First-principles data

[r²SCAN] Ge in Si(001) at −4% strain under Br at Δμ = −0.3 eV: surface free energy = 0.676 J/m2, average surface stress f = -0.00806 N/m, margin to a phase boundary = 0.64 eV, energy of the segregated relative to the unsegregated state = -0.0258 eV